Computed values

Crystal, Space group, System, experiment, Theory, Calculated Eg [eV]
BaCu2InS4, "I-42m, no. 121", -, -, r2SCAN, 0.0
In6AsSb5, "Pmmm, no. 47", -, -, r2SCAN, 0.0
ordered Sn0.5Ge0.5S2, "P-42c, no. 112", -, -, HSE06, 2.3
WRuCoSi3, "Pmm2, no. 25", -, -, HSE06, 0.0
trigonal BaSi2, P-3m1, -2% uniaxial strain along [1-100], "unstrained BaSi2 (orthorhombic): band gap = 1.3 eV (polycrystal, resistivity vs temperature)", HSE06, 0.0
chromium selenide bromide, "C2/m, no. 12", "spiral magnetic structure, 120° turn angle", -, rVV10, 1.0
B3 beryllium telluride, -, (111) in-plane biaxial strain of +0.8%, unstrained BeTe (F-43m): band gap = 2.8 eV, B3PW91, 3.1
U3RuRh2Sn3, "P-6, no. 174", "under biaxial strain of +1.5% in the (0001) plane, other dimensions fixed", -, optB88-vdW, 0.0